Computed values

r2SCAN+rVV10 run on scheelite-type NH₄ReO₄ finished: theoretical minimum direct band gap = 4.60 eV
HSE06 run on Na2Mg2BiSb in P4mm finished: theoretical minimum direct band gap = 1.19 eV
HSE06 run on IrPSe in Pca21 finished: theoretical minimum direct band gap = 2.85 eV
r2SCAN+U+rVV10 run on rhombohedral Pt₃MnO₇ in R3̄, no. 148 finished: theoretical minimum direct band gap = 1.49 eV
r2SCAN+U run on SrFeGe2O6 in C2/c finished: theoretical minimum direct band gap = 1.57 eV
r2SCAN+rVV10 run on Rb2Pt3Te4 in Fmmm finished: theoretical minimum direct band gap = 1.07 eV
HSE06 run on tetragonal PdZnRb₂F₆ in I4/m, no. 87 finished: theoretical minimum direct band gap = 3.48 eV
r2SCAN+U run on orthorhombic ReNiBiO₆ in Pna2₁, no. 33 finished: theoretical minimum direct band gap = 1.87 eV
HSE06 run on trigonal CdPb₂F₆ in P3̄m1, no. 164 finished: theoretical minimum direct band gap = 5.56 eV
PBE run on Li5OBr3 in P4/mmm finished: theoretical minimum direct band gap = 4.70 eV
HSE06 run on rhombohedral Lu₃SeSF₅ in R3m, no. 160 finished: theoretical minimum direct band gap = 3.96 eV
HSE06 run on Mg2CdSb2 in P3m1 finished: theoretical minimum direct band gap = 1.14 eV, D_calc = 5.09 g/cc, energy above the convex hull of competing phases = 11 meV/atom
HSEsol run on rhombohedral Sr₂PI in R3̄m, no. 166 finished: theoretical minimum direct band gap = 2.32 eV, theoretical band gap with SOC = 2.17 eV, D_calc = 4.11 g/cc, energy above the convex hull of competing phases = -71 meV/atom
HSE06 run on orthorhombic cesium zirconate in Cmcm, no. 63 finished: theoretical minimum direct band gap = 5.42 eV
r2SCAN run on orthorhombic CdLi₂SiO₄ in Pmn2₁, no. 31 finished: theoretical minimum direct band gap = 3.74 eV
r2SCAN+U run on Li2VF5 in C2/c finished: theoretical minimum direct band gap = 1.96 eV